Calculations on Ta incorporated on the Hf sublattice neighboring Zr incorporated on the Hf sublattice in ferroelectric orthorhombic HfO₂ with r²SCAN yield a metastable transition level above valence band (-1/-2) of 4.48 eV and a metastable transition level above valence band (-2/-3) of 4.42 eV.
With HSE06, we obtain for Ca incorporated on the Zr sublattice in monoclinic O₂Zr (space group P2₁/c, monoclinic) a metastable transition level above valence band (-1/-2) of 0.85 eV and a metastable transition level below conduction band (-1/-2) of 4.36 eV.